Computed values

DFT-r2SCAN predicts that TiCoAg (space group I4mm) (remark: doubtful: differences from other cells or methods may come from unequal k-meshes, smearings or other settings; without LO-TO splitting) has a highest phonon wavenumber at q = 0 (without LO–TO splitting) of 269 cm-1. DFT-PBEsol predicts that monoclinic Sr-Ca-In-Bi compound Sr<sub>2</sub>CaIn<sub>3</sub>Bi<sub>6</sub> (space group C2/m, no. 12) (remark: without LO-TO splitting) has a highest phonon wavenumber at q = 0 (without LO–TO splitting) of 148 cm-1. DFT-HSE06 predicts that cubic titanium ruthenium carbide (TiRu<sub>3</sub>C) (space group Pm-3m, no. 221) (in the ZrRu<sub>3</sub>C lattice) (remark: without LO-TO splitting) has a highest phonon wavenumber at q = 0 (without LO–TO splitting) of 510 cm-1. DFT-r2SCAN predicts that trigonal potassium silver zirconium fluoride (KAgZrF<sub>6</sub>) (space group P312, no. 149) (P = 20 GPa) (remark: without LO-TO splitting) has a highest phonon wavenumber at q = 0 (without LO–TO splitting) of 628 cm-1. PET-MAD-S 1.6 (machine-learned potential) predicts that trigonal magnesium mercury zinc selenide (MgHgZnSe<sub>3</sub>) (space group P3m1, no. 156) (-3% biaxial strain in (11-20), no Poisson relaxation) (remark: without LO-TO splitting) has a highest phonon wavenumber at q = 0 (without LO–TO splitting) of 324 cm-1. DFT-r2SCAN gives wurtzite BeO (space group P6<sub>3</sub>mc, no. 186) (+5.4% shear, axes [0001] and [1-100]) (remark: without LO-TO splitting) a highest phonon wavenumber at q = 0 (without LO–TO splitting) of 894 cm-1. In the lab, unstrained BeO (bromellite, P63mc) shows a highest zone-centre phonon of 1097 cm⁻¹ (Raman). DFT-PBEsol gives orthorhombic tantalum molybdenum silicide (Ta<sub>2</sub>MoSi<sub>6</sub>) (space group C222, no. 21) (remark: without LO-TO splitting) a highest phonon wavenumber at q = 0 (without LO–TO splitting) of 424 cm-1. DFT-r2SCAN gives Ta6O (space group C2/m) (remark: without LO-TO splitting) a highest phonon wavenumber at q = 0 (without LO–TO splitting) of 645 cm-1.